Compound & Case & Method & Remark & Result \\
\hline
dissociative electron ionisation of an isolated FeH₂ molecule giving neutral FeH, H⁺ and 2 outgoing electrons & - & B2GP-PLYP-D3(BJ)//ωB97X-D3(BJ) & not checked against measurements; spin-contaminated & Eth (thermochemical, 0 K) 16.65 eV \\
Si(100)-(2×1) with coadsorbed NH₂ and H (one pair per dimer, all NH₂ along one edge of the dimer row) & band of the antisymmetric N-H stretch of NH2 bonded to Si (one mode per cell) at the reacting site after the step N-H* + SiMe3(NMe2) → N-SiMe3* + HNMe2, 1.2 nm² per periodic cell & r²SCAN+rVV10 & not checked against measurements; this method's intensities are noisy on Si and Ge, and weak ones by twofold or more; the product may have lower forms & IR intensity per cell from the dynamic dipole normal to the surface 2.2 km/mol \\
gas-phase dissociative electron attachment e⁻ + Rh(OMe)2 → Rh(OMe)⁻ + OCH3 & - & B2GP-PLYP-D3(BJ)//ωB97X-D3(BJ) & not checked against measurements; a ground state's spin is unsure & Eth (thermochemical, 0 K) 2.10 eV \\
an isolated pair of neutral Ni atoms & lowest electronic state found, spin-unrestricted & scalar-relativistic Hartree-Fock & unlike r2SCAN's & Nα − Nβ at R = 0.3 Å 2; Nα − Nβ at R = 0.45 Å 2; Nα − Nβ at R = 0.9 Å 6; Nα − Nβ at R = 1.2 Å 4; Nα − Nβ at R = 1.3 Å 4; Nα − Nβ at R = 1.4 Å 4 \\
Σ11 (77-1)/(-5-57)[1-10] asymmetric tilt grain boundary in diamond-cubic Ge & - & r2SCAN & not checked against measurements; a lower structure may exist; may depend on the cell's size & grain boundary formation energy 0.529 J/m^2; interfacial excess volume per unit area 0.13 Å \\
SiO₂ (amorphous, dried, strained exposed Si, 1.4 free OH/nm²) & reaction O-H* + Ge2H6 → O-GeH2(GeH3)* + H2, 1.45 nm² slab cell, gas phase at 10 Pa & transition-state theory on optB88-vdW//r²SCAN+rVV10 & r2SCAN+rVV10 missed its lab check on sticking probabilities; one patch of a glass that a learned potential made; the slab has a lower form; with estimated vibrations & lg(r_net / s⁻¹) per site, competing pathways excluded, T = 150 °C -15.3; lg(r_net / s⁻¹) per site, competing pathways excluded, T = 250 °C -12.5; lg(r_net / s⁻¹) per site, competing pathways excluded, T = 350 °C -10.6; lg(r_net / s⁻¹) per site, competing pathways excluded, T = 450 °C -9.2 \\
reaction 3 Ir(C2H4)2Cp(g) + 5/2 Si2H6(g) → Ir3Si5(s) + 3 CpH(g) + 6 C2H4(g) + 6 H2(g) & - & CCSD(T) with measured sublimation enthalpies and rev-vdW-DF2's formation energy of the solid & - & ΔH_298K for the reaction -5.82 eV \\
amorphous InGaZnO4 of low density (5.24 g/cm³) & In atom (bonded to 6 O; 3.83 Å from the defect) (the higher in coupling of 2 such) at an O vacancy holding one H (charge +1; as H on metal; the missing O was bonded to 2 In and 1 Zn; nearest metals In at 2.0 Å, In at 2.1 Å, Zn at 2.2 Å, Zn at 3.1 Å and Ga at 3.2 Å) & HSE06 on r²SCAN geometries & such values missed their lab check, which had only other elements; a learned potential made the glass & ¹¹⁵In nuclear quadrupole coupling constant (C_Q) 71 MHz \\
a-HfO₂ slab with 6.7 surface OH per nm² & reaction O-H* + HfCp(NMe2)3 → O-Hf(C5H5)(NMe2)2* + HNMe2 (HfCp(NMe2)3 = (cyclopentadienyl)tris(dimethylamido)hafnium) at a full inhibitor layer of acetic acid (bound by AcOH + OH* → C2H3O2* + H2O; 6.7 per nm²), less one molecule per cell,, in-plane cell area 1.19 nm² & ωB97M-V//r²SCAN+rVV10 & not checked against measurements; a surface atom is drawn up, over an unknown barrier; one patch of a glass that a learned potential made; other bonds change too; the separated products may be too high & reaction energy from the separated reactants to the separated products -0.20 eV \\
a-Al₂O₃-coated a-SiO₂ & Al atom (bonded to 4 O at 1.77 to 1.98 Å and 1 Si at 2.58 Å; 1.5 Å from the defect's centre; 0.2 Å into the amorphous Al2O3 from the interface) at an O vacancy (charge 0; 0.5 Å into the amorphous SiO2 from the interface) in a stack & r²SCAN ΔSCF on HSE06 geometries & atoms' shifts narrowly missed their lab check; one small model of the interface; the frozen core made Al's shifts 12% off in test molecules & EB − ⟨EB⟩ for Al 2p (average taken inside the amorphous Al₂O₃ without the defect) -0.32 eV \\
the reaction Mo(NH2)(CO)2* → Mo(NH2)(CO)* + CO* on Mo/N-terminated β-Mo2N(001) & - & RPBE//rev-vdW-DF2 & the surface itself rearranges & Ea from the adsorbed reactant 1.33 eV \\
a shorted capacitor of tetragonal (P4mm) PbTiO3 (001) between TiN(001) electrodes & 17 cation planes thick, ending in TiO2, rock-salt TiN strained to fit the film, abrupt single-domain model & LDA on r²SCAN+rVV10 geometries & not checked against measurements; the electrode is strained by up to 8.1%; sensitive to the k-mesh; carriers spilled into the film in r2SCAN+rVV10, so barriers and fields reflect a pinned band edge, not the interface & E⊥ in the film (normal to the film plane, negative if opposing P) -1.4 MV/cm \\